Q: What does WC give for a (001) slab of intermetallic InSn<sub>2</sub> (≈7 Å thick, Sn → Pb substitution at the outermost Sn sites) (remark: doubtful)?
A: The density of electronic states g(E) within roughly 0.2 eV on either side of the Fermi level is 0.571 states/eV per atom.

Task: estimate the r2SCAN+SOC result for intermetallic ScPtIn<sub>2</sub>(0 0 1) in Cmcm, #63 (15.1 Å thick).
Answer: theoretical band-gap energy 0.00 eV

Q: What does HISS give for the (100) surface of MgSnN2 in Pna21 (5.9 Å film)?
A: The ionization potential is 5.86 eV.

Q: What does PBEsol give for a (110) slab of intermetallic GdCu (≈12 Å thick, Cu → Ag substitution at the outermost Cu sites)?
A: The WF is 3.27 eV.

Q: What does LDA give for Zn substituting for In in InGa5S6 in P3m1 (1 in 4) (remark: doubtful: it includes the strain energy of another functional's geometry)?
A: The substitution energy is 0.70 eV.

Task: estimate the HSE06 result for the (1 0 0) facet of palladium copper phosphide (Pd<sub>7</sub>CuP<sub>2</sub>) in I4/mmm, #139 (5.8 Å thick).
Answer: theoretical band-gap energy 0.00 eV

Q: What does SOGGA give for Ru4Al in I4/m?
A: The theoretical band-gap energy is 0.00 eV.

Q: What does SevenNet-0 (machine-learned potential) give for scandium titanium nitride (Sc<sub>3</sub>Ti<sub>5</sub>N<sub>8</sub>) in R-3m, #166?
A: The arithmetic mean of the Voigt and Reuss shear moduli is 116.2 GPa, the polycrystalline Young's modulus (Hill) is 300.3 GPa, the c<sub>11</sub> is 391.7 GPa, the c<sub>12</sub> is 158.2 GPa, the c<sub>13</sub> is 177.9 GPa and the c<sub>33</sub> is 357.4 GPa.

Task: estimate the PBEsol result for ScFe2CP in Cmcm.
Answer: density of electronic states g(E) within roughly 0.4 eV on either side of the Fermi level 0.579 states/eV per atom

Task: estimate the HISS result for a nanosheet of Si<sub>2</sub>Te.
Answer: ionization potential 4.69 eV

Task: estimate the HSE12s result for the neutral point defect V<sub>Ni</sub> (site 2 of 3) in intermetallic FePt<sub>3</sub>Ni<sub>2</sub> in Cmmm, #65 (36 atoms/cell) (remark: doubtful: the cells may be in different spin or electronic states, so their differences needn't come from the stated change).
Answer: density of electronic states g(E) within roughly 0.4 eV on either side of the Fermi level 0.277 states/eV per atom, spin polarization near the Fermi level -26.64 %, net spin magnetic moment per cell 43.98 μB and maximum local spin moment 3.868 μB

Task: estimate the HSE06 result for the point defect Fe<sub>Sn</sub> in Ruddlesden–Popper Ba<sub>3</sub>Sn<sub>2</sub>O<sub>7</sub> (substitution level 1/4) (remark: doubtful: it includes the strain energy of another functional's geometry).
Answer: substitution energy 1.84 eV